{"compound": "ZnHgSSe", "space_group": "R3m", "system": "(11-20) surface, 4.1 Å film", "method": "PW91", "conduction band minimum below the vacuum level [eV]": 3.80}
{"compound": "orthorhombic lithium orthotitanate (Li4TiO4)", "space_group": "Cmcm, no. 63", "system": "neutral V_Ti center, 36-atom cell, chemical potentials of the pure elements", "method": "vdW-DF-cx", "remark": "doubtful: it includes the strain energy of another functional's geometry", "ΔEf [eV]": 16.24}
{"compound": "gamma-gallium selenide", "system": "Cl_Se center (site 1 of 2), 1-in-14 doping, with -1% equibiaxial strain parallel to (0001)", "method": "PBE+D3(BJ)", "unit-cell edge length a [Å]": 3.742, "c lattice constant [Å]": 23.93, "average of the 3 shortest interatomic distances from the doping site [Å]": 2.546, "ΔV_atom/V_atom [%]": -0.260}
{"compound": "trigonal ordered Ga0.75Al0.25P0.875As0.125", "space_group": "P3m1, no. 156", "system": "neutral V_Al center (next to 4 P), 48 atoms per supercell", "method": "PBEsol", "remark": "doubtful", "calculated max. energy gap near EF [eV]": 0.715}